DFT results

AlB₃N₃P [No. 156] by r2SCAN+rVV10 => theoretical band gap E_g 0.0 eV